Simulation summary

Heusler InHfAu2 by r2SCAN → ρ_calc 14.99 g/cc, cohesive energy Ec 4.35 eV per atom, total DOS at the Fermi energy 0.27 per eV per atom
tetragonal CrY2O6 [I-42m] by r2SCAN, of the electrons alone, at long wavelengths → optical birefringence 0.025, refr. index 2.013
tetragonal In4Co [P4/mmm] by r2SCAN+rVV10 → formation energy per atom 0.06 eV per atom
monoclinic CrMgBaF7 [P2_1/c], (10-2) surface by r2SCAN+U → surface energy σ 0.56 J m⁻²
hexagonal NiY2P2 [P6_3/mmc] by r2SCAN → net magnetic moment μ 0.00 μ_B/atom
Zr6Ru7Al16 [Fm-3m] by r2SCAN → net magnetic moment μ 0.00 μ_B/atom
tetragonal BaSrTi2O6 (BST 50/50) [P4mm], (101) surface by r2SCAN → surface energy σ 1.27 J m⁻²
α-silver aluminium oxide by HSE06 (remark: or more) → smallest HSE06 direct gap between the first and second conduction bands near the band edge 3 eV